Calculated properties

1. monoclinic HfZr2MoC2N2 in Cm, No. 8, (001) biaxial strain, ε_∥ = +2.25%, ε_⊥ = 0: PBEsol density of states within about 0.2 eV of the Fermi energy 0.539 states/eV per atom, energy relative to the unstrained structure 19.80 meV/atom, half-trace of the in-plane stress tensor (compression negative) 11.15 GPa
2. tetragonal ZnPb3O4 in P4mm, No. 99: PBE+D3 (remark: doubtful) average electron effective mass 0.47 m0
3. InAl2GaSe6, two-dimensional (2D) nanosheet, biaxial strain ε_∥ = +1.2%: PBE average electron effective mass 0.41 m0
4. tetragonal Sc2Al2Sn in P4/mbm, No. 127: PET-OMat-S (machine-learned potential) average volume per atom 20.8 Å3/atom
5. trigonal Pb6S5Se in P-3m1, No. 164, -2.4% equibiaxial strain in (0001): PET-OMat-S (machine-learned potential) energy relative to the unstrained structure 6.529 meV/atom, half-trace of the in-plane stress tensor (compression negative) -1.636 GPa
6. orthorhombic Pb3SnF10 in Pmmm, No. 47: PBE average volume per atom 14.5 Å3/atom
7. cubic Ag2InGe in Fm-3m, No. 225: PET-OMat-S (machine-learned potential) (remark: without LO-TO splitting) highest phonon wavenumber at q = 0 (without LO–TO splitting) 104 1/cm
8. triclinic MgCdZnO3 in P1, No. 1, Cm ordered phase, 56% dissimilar pairs: HSE06@PBE calculated energy gap 2.45 eV
9. trigonal selenium: r2SCAN+D3(BJ) unit-cell parameter c 5.021 Å, ρ_calc 4.854 g/cm³, average nearest-neighbor distance 2.384 Å, smallest separation between any selenium atom and another atom 2.384 Å [measured: a = 4.36, c = 4.95 Å (298 K, crystalline), density 4.79 g/cm³ (hexagonal (metallic))]
10. SnSeTe, two-dimensional (2D) nanosheet: optB88-vdW frequency of the lowest Γ-point optical mode (negative values denote imaginary frequencies) 10.53 1/cm
11. titanium diselenide, two-dimensional (2D) nanosheet: CHGNet 0.3.0 (machine-learned potential) mean 2D Young's modulus 15.24 N/m
12. cubic CoCu3Al in P213, No. 198: PBE largest local spin magnetic moment μ_spin 0.290 Bohr magnetons